First-principles data

δ-MoN (space group P6_3mc), (0001)-plane biaxial strain: -1.2% / DFT (PBE) / unit cell dimension a: 5.684 Å / c-axis length: 5.701 Å / density: 9.157 g/cc / average nearest-neighbor distance: 2.143 Å / shortest Mo nearest-neighbour distance: 2.125 Å / maximum first-shell bond length around molybdenum: 2.222 Å [expt.: unstrained MoN (hexagonal): density = 9.2 g/cm³ (298 K); unstrained MoN (hexagonal, P63mc): a = 5.725, c = 5.608 Å (superstructure cell with doubled axes)]
SeTeW (space group P-6m2) / rev-vdW-DF2 / unit cell dimension a: 3.415 Å / c-axis length: 13.62 Å / density: 9.428 g/cc / average nearest-neighbor distance: 2.644 Å / shortest Se nearest-neighbour distance: 2.570 Å / maximum first-shell bond length around selenium: 2.570 Å